When the (100) perovskite gadolinium nickelate surface [Pnma, orthorhombic] (10.9 Å film) is calculated with HISS, the net magnetic moment is 1.60 μB per atom.